[HSE06 + one-dimensional multiphonon theory] wurtzite AlN (P63mc), Re on Al's site, net spin 1 μB at charge +1 and 0 μB at charge 0 (remark: other routes probably dominate; such values missed their lab check badly, and real capture can be far faster): direct multiphonon electron capture cross-section at 300 K, charge state +1 = 3.9e-24 cm², direct multiphonon electron capture cross-section at 150 K, charge state +1 = 1.4e-24 cm², direct multiphonon electron capture cross-section at 450 K, charge state +1 = 1.7e-23 cm², direct multiphonon electron capture coefficient at 300 K for the defect in charge state +1 = 8.2e-17 cm³/s, Eσ for electron capture near 300 K, initial charge state q = +1 = 0.07 eV
[HSE06 + one-dimensional multiphonon theory] InGaZnO4 (P2/m), fluorine–magnesium complex (F_i–Mg_Zn), ordered-cation model, N↑ − N↓ equivalent to 1 μB at q = 0 and 0 μB at q = -1 (remark: the same atoms are lower as another defect; from an extrapolated curve; near or past the s-wave limit, so it only shows fast capture; such values missed their lab check badly, and real capture can be far faster): σp(T = 300 K) for direct multiphonon capture of a hole at a defect of charge -1 = 9e-13 cm², σp(T = 150 K) for direct multiphonon capture of a hole at a defect of charge -1 = 2e-12 cm², σp(T = 450 K) for direct multiphonon capture of a hole at a defect of charge -1 = 5.5e-13 cm², direct multiphonon hole capture coefficient at 300 K for the defect in charge state -1 = 7.3e-06 cm³/s, activation energy of the hole capture cross section near 300 K for charge state -1 = -0.03 eV